{"formula": "C17H14ClNO", "sg": "P2_1", "xc": "r²SCAN", "r²SCAN bandgap excluding SOC [eV]": 3.52}
{"formula": "Rb2 Sn1 Zn1", "sg": "Cmcm", "xc": "r²SCAN", "r²SCAN bandgap excluding SOC [eV]": 0.65}
{"formula": "As1 Ca1 Mg2 P1", "sg": "P3m1", "xc": "r²SCAN", "r²SCAN bandgap excluding SOC [eV]": 1.73}
{"formula": "Al1 In1 Se2", "sg": "C2/c", "xc": "r²SCAN", "r²SCAN bandgap excluding SOC [eV]": 0.38}
{"formula": "C15H11BrF3NO2S", "sg": "P2_1", "xc": "r²SCAN", "r²SCAN bandgap excluding SOC [eV]": 3.86}
{"formula": "C9H13NO10", "sg": "P-1", "xc": "r²SCAN", "r²SCAN bandgap excluding SOC [eV]": 3.59}
{"formula": "ternary skutterudite Rh2Ge3Se3", "sg": "R-3", "xc": "r²SCAN", "r²SCAN bandgap excluding SOC [eV]": 0.65}
{"formula": "H5 La1 Mg1", "sg": "Cmcm", "xc": "r²SCAN", "r²SCAN bandgap excluding SOC [eV]": 2.11}